HgPt3 (Pm-3m), Ga at the Hg position, 1 in every 8 substituted; MACE-MPA-0 (machine-learned potential); substitution energy E_sub -1.99 eV
Y2CaTe2Se2 (P2/m); GW (G0W0@PBEsol); calculated band gap 1.88 eV